Calculated properties

Task: estimate the DFT (PBEsol) result for tetragonal ZrTaSn (P4/nmm).
Answer: energy of formation -0.38 eV/atom

Q: What does DFT (r2SCAN) give for MgZn3S2Te2 (R3m)?
A: The mean electron mass is 0.18 m_e.